First-principles data

| compound | space group | case | theory | result | experiment |
|---|---|---|---|---|---|
| Ti2NbC3 | P63/mmc | - | isotropic Eliashberg theory in PBEsol | Tc (isotropic Migdal–Eliashberg) 11.9 K | - |
| Mg3W4Se8Br6 | P312 | - | HSE06 | computed band-gap energy 2.0 eV | - |
| Pb2PoSe | R-3m | - | r²SCAN+rVV10 | low-frequency dielectric constant 575 | - |
| KSb(PO4)2 | R-3 | - | r²SCAN+rVV10 | low-frequency dielectric constant 7 | - |
| SnBrF3 | Cmc21 | - | rev-vdW-DF2 | computed band-gap energy 0.9 eV | - |
| Rb2Br3ClF2 | P4mm | - | HSE06 | computed band-gap energy 2.9 eV | - |
| Bi2TeS2 | R-3m | - | r²SCAN+D3 | average volume per atom 29 Å³/atom | - |
| NbBe2 | Fd-3m | compare: mixture | BEEF-vdW against the same mixture | ΔE vs. competing-phase mixture (BEEF-vdW) 23 meV/atom | - |
| Ca2TiV2F18 | P-1 | - | r2SCAN | ρ_calc 2.94 g/cc; formation energy with respect to competing phases 10 meV/atom; E_coh 4.92 eV atom⁻¹ | - |
| RhSiS | P21/c | - | r2SCAN | heat of formation -0.6 eV atom⁻¹ | - |
| BaAuSi | P63/mmc | - | PBEsol | square-wire resistivity ρ (w = 8 nm, T = 300 K) 35.4 micro-ohm cm | - |
| Na2SO4 | I-42m | - | r2SCAN | heat of formation -1.9 eV atom⁻¹ | Na2SO4 (Fddd): formation enthalpy = -1387.1 kJ/mol (298.15 K) |